[HSE12] HgIn₄Sb₄S (No. 160), uniaxial strain ∥ [1-100]: -1%: calculated band gap = 0.3 eV
[PBEsol] MgVGe (No. 129): calculated band gap = 0.0 eV
[HSE06] BaSrZn₄O₆ (No. 12): calculated band gap = 2.9 eV
[HISS] Sn₂O₃ (tin sesquioxide) (No. 12): calculated band gap = 2.4 eV
[HSE03] Nb₄AsP₃ (No. 8): calculated band gap = 0.0 eV
[HSE06] Ga₂Al₅InN₈ (No. 6): calculated band gap = 3.9 eV
[PBEsol] CaMgO₂ (calcium magnesium oxide) (No. 129): calculated band gap = 2.7 eV
[HSE06] MoTa₂NbC₄ (No. 123): calculated band gap = 0.0 eV
[HISS] Ga₄P₃As (No. 156), biaxial ε∥ = -1%, (11-20) plane: calculated band gap = 2.0 eV [measured: GaP0.75As0.25 (alloy, F-43m): band gap 2.12 eV (300 K, indirect, single-crystal epitaxial film, optical measurement)]
[HSE06] CaRu₂GeAs (No. 107), biaxial ε∥ = +0.5%, (100) plane: calculated band gap = 0.0 eV
[HSE06] GaY₄N₅ (No. 44): calculated band gap = 2.5 eV
[optB88-vdW] LiBa₄B₃N₆ (No. 229): calculated band gap = 2.2 eV